## hexagonal Y₄BiSb₃ (P6₃/mmc)
RPBE results
RPBE adsorption energy difference ΔE_H − ΔE_CO: 0.75 eV

## monoclinic PtIn₃₂Sb₃₁ (Cm)
RPBE results
remark: +1.24 eV and +1.46 eV on other faces
RPBE adsorption energy difference ΔE_H − ΔE_CO: 1.48 eV

## tetragonal CaCu₁₁ (I4₁/amd)
RPBE results
remark: +0.39 eV and +0.53 eV on other faces
RPBE adsorption energy difference ΔE_H − ΔE_CO: 0.60 eV